Computed values

the study of a defect in DD-RSH-CAM (on r2SCAN's structures) run on K2ZrO3 (space group Cmcm), O vacancy finished: defect's donor level by DD-RSH-CAM, below the conduction-band bottom = 2.00 eV, defect's deepest level by DD-RSH-CAM, from the nearer band edge = 2.81 eV